First-principles data

With r2SCAN-D4//ωB97X-D3(BJ), we obtain for Ni(CO)3 + CH3OH → NiH(CH3O)(CO)3 (gas phase, oxidative addition) (remark: the same calculation in ωB97M-V missed its lab check on transition metals' reaction enthalpies; the path may end in a higher isomer of the product) an enthalpy of reaction at 298 K of 111.4 kJ mol⁻¹.
Calculations on an ordered monolayer of the amine C6H7N (R-NH2 → RNH2*, R = phenyl) on clean (001) surface of monoclinic WO3 (surface density 1.84 molecules per nm², 1 in each cell) with rev-vdW-DF2 yield an average number of bonds between adsorbate and surface, N_b of 1 per molecule and a molecule–substrate bond length d(N–W) of 2.39 angstrom.
With PBEsol at r2SCAN's lattice, we obtain for the germanium-oxygen pair (Ge_Si–O_i) in α-quartz silica (charge -1, C1 symmetry, atom: the defect's O, with 1 Si, 1 Ge and 1 O as neighbours) a highest single-atom vibrational wavenumber with all other atoms frozen of 575 cm^-1.
Calculations on interstitial Cl in Al3Lu in Pm-3m with r2SCAN + defect scattering theory (remark: not checked against measurements; a host atom left its site as it relaxed) yield a Δρ_0/c in the dilute limit of 33.4 μΩ cm per at.%.
With LAK, we obtain for Al replacing Si in the W(110) / a-SiO2 / W(110) stack with 1.8 O atoms per nm² in excess (in the a-SiO2 dielectric, 3.0 Å from the terminating plane of the electrode at interface 1, first shell of 4 O, density per area 8.8×10¹³ cm⁻²) (remark: one site in one model; includes another atom's leaving its site; includes a wider rearrangement of the stack; not checked against measurements) a formation energy at the electrode's Fermi level (against fcc Al and Si) of -2.25 eV.
Calculations on the reaction OH* + triazole → C2H2N3* + H2O (triazole = 1,2,4-triazole) on amorphous HfO2 film surface with an areal OH density of 6.7/nm² (1.19 nm² supercell, gas pressure 10 Pa) with transition-state theory on HSE06-D3(BJ)//r2SCAN+rVV10 (remark: r2SCAN+rVV10 missed its lab check on sticking probabilities; a lower path may exist; one patch of a glass that a learned potential made) yield an Arrhenius activation energy of the reaction from the adsorbed state at 250 °C of 0.61 eV, a log10(k/s⁻¹) from the adsorbed state at 250 °C of 6.9 and a log10 of the reaction probability at 250 °C of 0.0.
Calculations on aqueous-phase scission of the silicon–germanium bond in Si(GeH3)3-GeH3 (a molecular model for SiGe) by HF (associative pathway, 3 additional explicit waters, etchant concentration 1 mol/L) with ωB97M-V/SMD//B3LYP-D4 (remark: this method missed its lab check) yield an electronic energy of the reactant complex relative to the isolated reactants of -23.7 kJ mol⁻¹, an electronic energy ΔE of transition state 1 (2 hydrogen transfers and Si–F bond formation) referenced to the free reactants of 46.7 kJ mol⁻¹, a relative electronic energy of the first intermediate (adduct, separated reactants = 0) of 36.5 kJ mol⁻¹, a ΔE_el(separated reactants → IM2, bond broken and new group on the central atom) of 59.6 kJ mol⁻¹, an electronic energy of TS3 (2 H transfers) relative to the separated reactants of 70.5 kJ mol⁻¹ and an E_elec(PC) rel. to isolated reactants of -57.2 kJ mol⁻¹.
With RPBE on rescaled r2SCAN geometries, we obtain for the Mg_Cu-N_i pair in copper in Fm-3m, No. 225 (108 atoms in the defect-free supercell) (remark: not checked against measurements) a binding energy (most stable structure identified, positive for attraction and negative for repulsion) of 0.367 eV.
With PBE0-D3(BJ)/SMD//B3LYP-D4, we obtain for the aqueous oxidation of the Ge-Si bond of GeH2(SiH3)-SiH3 (a cluster model of SiGe) by H2O2 with F⁻ (3 further explicit waters, etchant at 1 mol/L, its parts already together, multistep oxidation) (remark: this method missed its lab check) a Gibbs energy of the fourth transition state relative to the separated reactants (Ge-O forms, O-O breaks and H transfer, 25 °C) of 97.5 kJ/mol and a relative Gibbs energy of the post-reaction complex (25 °C, separated reactants as zero) of -369.4 kJ mol⁻¹.
Calculations on the reaction Cl(g) → Cl(surface) on germanium (100) surface, initially bare with p(2×2) buckled dimers, with 3.1 × 10¹⁴ Cl atoms/cm² adsorbed (1.28 nm² supercell) with HSE06//r2SCAN+rVV10 (remark: r2SCAN+rVV10 missed its lab check on metals) yield a mean energy change of the reaction on going from zero to this coverage of -3.39 eV.
Calculations on an N atom (bonded to N, and to Ti of the surface) of intact adsorbed N2O on pristine TiN (100) facet (adsorbed at an areal density of 0.86/nm²) with r2SCAN+rVV10 (remark: at best metastable, as a reacted form is lower) yield a N–N bond length of 1.20 angstrom, a d(N–Ti_surf) of 2.25 angstrom and a vertical offset Δz from the highest non-H atom of the pre-adsorption surface of 2.4 angstrom.
Calculations on an O atom (bonded to 1 In and 3 Ga; 2.56 Å from the defect) at interstitial H (charge -1; as H on metal; nearest metals In at 1.8 Å, In at 1.8 Å, Ga at 2.7 Å, Ga at 3.1 Å and In at 3.2 Å) in a-InGaZnO4 with LAK on r2SCAN geometries (remark: such values missed their lab check; a learned potential made the glass; usually not the lowest form at this charge) yield a nuclear quadrupole coupling constant C_Q of ¹⁷O of 1.82 MHz.